First-principles data

Compound, Space group, Case, Method, Remark, Result, measured
tetragonal LaIrSi₃, No. 107, gap: HSE06, an index that was given by hand, with an index that was given by hand, mask's best-focus shift between two pitches 5.6 nm; photomask dense-line image contrast 97.8 %; thin-film refractive index (n) at λ = 193 nm 2.60; imaginary refractive index k of the film at 193 nm 2.12, -
trigonal Sc₃Zr₄Tc₁₆Zn, No. 156, -, DFT-r2SCAN, -, net magnetic moment μ 0.00 Bohr magnetons per atom, -
FeAlO4H2, Pm, "temperature: 300, grain: 20", "Boltzmann equation in PET-OMat, on a structure that the potential relaxed and DFT didn't", -, "ratio of coherences' conductivity κC to total lattice thermal conductivity at 300 K (Boltzmann equation, machine-learned force field) 1.79 %; four-phonon scattering fraction for heat-carrying phonons at 300 K (BTE, MLIP) 3.7 %; Λ at κ_cum/κL = 0.5 (MLP-based phonon BTE, 300 K) 22.3 nm; MLIP lattice thermal conductivity in the a direction at 300 K from the phonon BTE 11.56 W/m-K; MLIP-BTE κl ∥ b at 300 K 15.97 W/m-K; κph ∥ c (300 K, BTE, ML potential) 10.78 W/m-K", -
MoF3, R32, temperature: 300, Boltzmann equation in the hybrid HSE06, without scattering by spins, "orientationally averaged κph at T = 300 K from the BTE with HSE06 force constants 3.96 W/m-K; min. principal κL (300 K, BTE, HSE06) 3.36 W/m-K; highest-to-lowest directional ratio of lattice thermal conductivity κl at 300 K obtained by solving the BTE with HSE06 1.54", -
monoclinic AlNOF₄, No. 4, -, HSE06+D3, -, V/N 11.3 Å3/atom, -
tetragonal Cs₅Ag₂PO₄, No. 111, carriers: holes, "HSE06 with spin-orbit coupling where it matters, at 300 K", -, hole density-of-states effective mass (HSE06) 0.76 mₑ, -
hexagonal Cs₄Cu₆O₅, No. 190, temperature: 300, r2SCAN+U, -, "lattice thermal conductivity along the most conductive direction at 300 K (BTE, r2SCAN+U) 0.38 W/m-K; average κL at 300 K without isotope scattering (r2SCAN+U, phonon BTE) 0.32 W/m-K; four-phonon scattering fraction for heat-carrying modes at 300 K from the Boltzmann transport equation with r2SCAN+U 30.0 %; Λ50 (r2SCAN+U phonon BTE, 300 K) 1.2 nm; κL along a at 300 K (BTE, r2SCAN+U) 0.29 W/m-K; lattice thermal conductivity along the b axis at 300 K (BTE, r2SCAN+U) 0.29 W/m-K", -
alpha-ZrSi (001) surface, -, -, DFT-r2SCAN, -, workfunction 3.54 eV, -
rhombohedral Mg₁₇HgSi₉, No. 146, -, DFT-r2SCAN, -, ΔE vs. competing phases 27 meV per atom, -
monoclinic TaVP₄, No. 12, -, DFT-r2SCAN, -, D_calc 6.64 g/cm^3; ΔE vs. competing phases 23 meV per atom; crystal binding energy relative to isolated atoms 5.03 eV/atom; Fermi-level density of states 0.07 per eV per atom, -
monoclinic Pd₂P₃S, No. 15, "wavelength: 630, thickness: 500, diameter: 5, bias: 0, gap: G0W0, bands: semilocal", "G₀W₀@r2SCAN, with r2SCAN's spin-orbit correction", -, calculated band gap energy Eg of the photodiode material 1.29 eV, -
rhombohedral K₂Au₃S₂I, No. 166, -, DFT-r2SCAN, -, formation enthalpy -0.78 eV/atom, -
triclinic YAc₃Be₄O₁₀ (1-11) surface, No. 1, -, DFT-r2SCAN, -, surface energy σ 1.13 J/m^2, -
hexagonal KSnSb, No. 186, "temperature: 600, bands: hse06, carriers: electrons, doping: 19", "strained cells' levels (r2SCAN, without spin-orbit coupling)", -, electron deformation potential 2.5 eV, -
tetragonal AgBeAuSiTe₄, No. 82, temperature: 300, DFT-PBEsol, -, "κL in the highest-conductivity direction (BTE, PBEsol, 300 K) 1.20 W/m-K; orientation-averaged κph at 300 K with all elements monoisotopic, from PBEsol Boltzmann transport 1.08 W/m-K; PBEsol-BTE ratio of four-phonon to total scattering for heat-transporting modes at T = 300 K 22.8 %; mean free path at which the normalised cumulative κph reaches 0.5 at 300 K in PBEsol BTE calculations 33.8 nm; lattice thermal conductivity along the a axis at 300 K from the Boltzmann transport equation with the PBEsol functional 1.20 W/m-K; b-axis lattice thermal conductivity κ_lat at 300 K (PBEsol, phonon BTE) 1.20 W/m-K", -
cubic ordered Cu₂Cd₀.₅Zn₀.₅O₄, No. 216, -, DFT-r2SCAN, -, modulus of rigidity 51 GPa; Young's modulus E 140 GPa, -
BaGe2O5, Cmce, -, DFT-r2SCAN, -, "phonon thermal conductivity κph in the direction where it is highest, from the Boltzmann equation with r2SCAN at 300 K 6.52 W/m-K", -
rhombohedral Pd₃AuBi₈, No. 148, -, "Ziman's formula (on r2SCAN's electron-phonon coupling, with PBEsol's spin-orbit correction)", -, "temperature coefficient of the phonon-limited resistivity at 300 K (r2SCAN, with any spin-orbit correction) 0.340 % per K", -
tetragonal ordered Cd₀.₅Zn₀.₅In₂SnAs₄ (110) surface, No. 111, -, r2SCAN+rVV10, -, surface energy σ 0.71 J/m^2, -
hexagonal BeAlAsTe, No. 186, -, DFT-r2SCAN, -, formation enthalpy -0.53 eV/atom, -
trigonal Zr₂CCl₂, No. 164, -, DFT-r2SCAN, -, calculated energy band gap 0.00 eV, -
cubic LiBa₂Bi, No. 225, -, r2SCAN+rVV10, -, net magnetic moment μ 0.00 Bohr magnetons per atom, -
rhombohedral Ba₆PtHf₅O₁₈ (10-11) surface, No. 166, -, DFT-r2SCAN, -, surface energy σ 1.22 J/m^2, -
orthorhombic LiLa₂SbS₅, No. 62, -, DFT-r2SCAN, -, electronic contribution to the dielectric constant 8.71; lowest Γ-point optical vibrational wavenumber 17 cm-1; highest phonon frequency at Γ with the non-analytical term correction 566 cm-1; ⟨Z*⟩(Sb) 4.99 e; refractive index for light polarised along the slowest principal axis 3.03, -
orthorhombic Cs₂AgF₄, No. 64, -, DFT-r2SCAN, -, formation enthalpy -2.32 eV/atom, -
beta-Mg₃As₂, No. 164, "start: r²SCAN, carriers: holes", "G₀W₀@r2SCAN, with spin-orbit coupling where it matters, averaged at 300 K", -, average hole effective mass (G0W0) 0.33 mₑ, -
triclinic Bi₂O₂(TeO₃), No. 1, -, "r2SCAN, of the electrons alone, at long wavelengths", -, double refraction 0.095; optical index n 2.287, "Bi2O2(TeO3) (smirnite, Aem2): refractive index 2.36 (at 589 nm, middle principal value)"
rhombohedral NbOCl, No. 160, -, G₀W₀@r2SCAN (with r2SCAN's spin-orbit coupling added), -, smallest direct bandgap in single-shot GW (G₀W₀) with spin–orbit effects 1.28 eV; smallest vertical gap minus band gap by single-shot GW including spin-orbit effects 0.11 eV, -
SrCa(O2)2, C2, -, r2SCAN+rVV10, -, compression modulus 95 GPa, -
Ni4VO4(PO4)F2, Cc, -, r2SCAN+U, -, formation enthalpy -1.98 eV/atom, -
V3GaC2, P63/mmc, -, DFT-r2SCAN, -, "square root of the Fermi-surface average of v_F² 2.97 10⁵ m/s; ωp,a 4.13 eV; plasma frequency ωp along b 4.13 eV; intraband plasma frequency for c-axis polarisation 1.97 eV", -
monoclinic ordered Sn₀.₅Ge₀.₅Se, No. 14, -, r2SCAN+rVV10, -, compression modulus 31 GPa, -